DFT results

indium(III) telluride (space group R-3m, rhombohedral) / MACE-MPA-0 (machine-learned potential) (remark: doubtful: it includes the strain energy of another functional's geometry) / ΔH<sub>f</sub>: -0.26 eV/atom [experimental value: In2Te3 (F-43m): formation enthalpy -47 kcal/mol (298 K)]
Y<sub>2</sub>ScTl<sub>9</sub> (space group P-3m1, trigonal) / LDA (remark: doubtful: it includes the strain energy of another functional's geometry) / ΔH<sub>f</sub>: -0.30 eV/atom
Sn<sub>2</sub>GeSeTe<sub>2</sub> (space group P3m1, trigonal) / optB86b-vdW (remark: doubtful: it includes the strain energy of another functional's geometry) / ΔH<sub>f</sub>: -0.30 eV/atom
MgHfB<sub>4</sub> (space group Pmmm, orthorhombic) / PET-OMAD-S (machine-learned potential) / ΔH<sub>f</sub>: -0.57 eV/atom
wurtzite AlAs (space group P63mc) / PET-OMat-S (machine-learned potential) / ΔH<sub>f</sub>: -0.48 eV/atom [experimental value: AlAs (zincblende, F-43m): formation enthalpy -116.3 kJ/mol, or -0.6027 eV/atom (300 K)]
TiTa<sub>2</sub>Al<sub>9</sub> (space group C2/m, monoclinic) / PBEsol / ΔH<sub>f</sub>: -0.36 eV/atom
InGaS<sub>2</sub> (space group R3m, rhombohedral), sheet, thickness 1 layer / rev-vdW-DF2 / ΔH<sub>f</sub>: -0.59 eV/atom
MgZnSiGeO<sub>6</sub> (space group R3, rhombohedral) / PBEsol / ΔH<sub>f</sub>: -2.27 eV/atom
Li<sub>4</sub>Bi<sub>2</sub>NbSbO<sub>12</sub> (space group Imm2, orthorhombic) / PBE / ΔH<sub>f</sub>: -1.45 eV/atom
TiRuAgAl (space group F-43m, cubic) / PET-OMAD-S (machine-learned potential) / ΔH<sub>f</sub>: -0.35 eV/atom
La<sub>3</sub>Y<sub>3</sub>TaNbO<sub>14</sub> (space group P1, triclinic) / PBE (remark: doubtful: it includes the strain energy of another functional's geometry) / ΔH<sub>f</sub>: -3.36 eV/atom
CoPdAs (space group Pnma, orthorhombic) / PET-OMat-S (machine-learned potential) / ΔH<sub>f</sub>: -0.31 eV/atom
Mo2NiB2 (space group Immm) / SevenNet-l3i5 (machine-learned potential) / ΔH<sub>f</sub>: -0.52 eV/atom
RuIrO<sub>4</sub> (space group Cmmm, orthorhombic) / LDA (remark: doubtful: it includes the strain energy of another functional's geometry) / ΔH<sub>f</sub>: -1.39 eV/atom
NaCl-type rubidium bromide / LDA / ΔH<sub>f</sub>: -2.16 eV/atom [experimental value: formation enthalpy -389 kJ/mol, or -2.02 eV/atom (298 K)]
Zr<sub>3</sub>Ta<sub>3</sub>Al<sub>2</sub>C<sub>4</sub> (space group P-3m1, trigonal) / r2SCAN / ΔH<sub>f</sub>: -0.80 eV/atom
Te<sub>4</sub>TiGeO<sub>12</sub> (space group P-1, triclinic) / PBEsol / ΔH<sub>f</sub>: -1.55 eV/atom
rock-salt NbC (space group Fm-3m) / RPBE (remark: doubtful: it includes the strain energy of another functional's geometry) / ΔH<sub>f</sub>: -0.62 eV/atom [experimental value: formation enthalpy -33 kcal/mol (NaCl type, 298 K)]
Al<sub>6</sub>P<sub>4</sub>SbAs (space group Cm, monoclinic) / LAK (remark: doubtful: it includes the strain energy of another functional's geometry) / ΔH<sub>f</sub>: -0.60 eV/atom
Ba<sub>3</sub>In<sub>2</sub>Sb<sub>4</sub> (space group C2/m, monoclinic) / RPBE / ΔH<sub>f</sub>: -0.82 eV/atom
CdHgSTe (space group R3m, rhombohedral) / SevenNet-0 (machine-learned potential) / ΔH<sub>f</sub>: -0.30 eV/atom
GaAl<sub>4</sub>Sb<sub>5</sub> (space group Imm2, orthorhombic) / TPSS (remark: doubtful: it includes the strain energy of another functional's geometry) / ΔH<sub>f</sub>: -0.13 eV/atom
zircon-type scandium phosphate / RPBE (remark: doubtful: it includes the strain energy of another functional's geometry) / ΔH<sub>f</sub>: -2.62 eV/atom
CaMgSi (space group Pnma) / PBEsol / ΔH<sub>f</sub>: -0.46 eV/atom